Computed values

r2SCAN+U predicts that O3-type NaCrO₂ (temperature: 300 K) has a median group velocity of heat-carrying phonons along the direction of lowest thermal conductivity of 2.9 km s⁻¹ and a median lifetime of the phonons responsible for heat conduction along the hardest heat-flow direction of 11 ps. r2SCAN+U predicts that Ba₃FeSbO₇ (I4mm, tetragonal) (temperature: 600 K) has a median group velocity of heat-carrying phonons along the direction of lowest thermal conductivity of 2.2 km s⁻¹ and a median lifetime of the phonons responsible for heat conduction along the hardest heat-flow direction of 18 ps.